First-principles data

Q: What does transition-state theory on rev-vdW-DF2//r2SCAN+rVV10 (no better than guessing on published processes) give for the initial uptake of bis(tert-butylimido)bis(dimethylamido)molybdenum after the inhibitor 3-hexyne (100 Pa; a full layer wherever it stays) on bare Mo(110) versus amorphous SiO2 with 4.1 OH per nm² (precursor at 10 Pa) (remark: this method missed its lab check on sticking probabilities; first steps on ideal surfaces, not a film's selectivity; one patch of a glass that a learned potential made; the slab has a lower form; this approach missed its lab check on selectivity; uptake on Mo(110) is rough; uptake on SiO2 may be too high)?
A: The log10 uptake rate on Mo(110) minus log10 uptake rate on SiO$_{2}$ at 150 °C is -50.5, the log10 uptake rate on Mo(110) minus log10 uptake rate on SiO$_{2}$ at 250 °C is -43.0 and the log10 uptake rate on Mo(110) minus log10 uptake rate on SiO$_{2}$ at 350 °C is -37.9.